| Compound | Symmetry | Theory | Result | expt. |
|---|---|---|---|---|
| Zr$_{8}$Y$_{7}$N$_{16}$ | #166 | PBEsol | density 6.55 g/cc; decomposition energy (negative if stable) 46 meV atom⁻¹; Fermi-level density of states 0.19 per eV per atom | - |
| Ca3Sc8ThO16 | Pm | r2SCAN | density 4.80 g/cc; decomposition energy (negative if stable) 61 meV atom⁻¹; E$_{coh}$ 6.82 eV/atom; Fermi-level density of states 0.14 per eV per atom | - |
| In$_{2}$Re$_{2}$Ti$_{3}$ | #139 | r2SCAN | density 9.91 g/cc; decomposition energy (negative if stable) 101 meV atom⁻¹; E$_{coh}$ 5.14 eV/atom; Fermi-level density of states 0.67 per eV per atom | - |
| germanium(IV) oxide (GeO$_{2}$) | #148 | r2SCAN | density 3.48 g/cc; decomposition energy (negative if stable) 84 meV atom⁻¹; E$_{coh}$ 4.92 eV/atom | GeO2 (phase not stated): density = 4.228 g/cm³ (given as specific gravity), cohesive energy = 5.01 eV per atom (heats of formation) |